Computed values

HSE06 ΔSCF on r²SCAN+rVV10 geometries gives a C atom (bonded to 3 H and Si) of intact adsorbed SiMeCl3 on HfO$_2$ (amorphous, 6.7 surface OH per nm²) (surface concentration Γ = 0.84 nm⁻²) (remark: not checked against measurements; one small patch, and a learned potential made the glass; at best metastable, as a reacted form is lower; a bond of the surface opens) a core-level C 1s binding-energy shift (relative to C bonded to 3 H and Si in gaseous SiMeCl3) of -1.82 eV.
HSE06 ΔSCF on r²SCAN+rVV10 geometries predicts that a C atom (in C10H26MoN3O; bonded to 3 H and N; one of 2 alike) of the adsorbed product of the step O-Mo(NtBu)2(NMe2)* + H2O → O-Mo(NtBu)(NHtBu)(NMe2)(OH)* (earlier: Mo(NtBu)2(NMe2)2 binds at O-H and loses NMe2 as HNMe2) on α-cristobalite SiO2(101) with 4.9 single silanols per nm² (coverage 0.61 per nm²) (remark: not checked against measurements; the product may have lower forms) has a C 1s core-level shift (CLS) vs. C bonded to 3 H and N in gas-phase Mo(NtBu)2(NMe2)2 of 0.42 eV.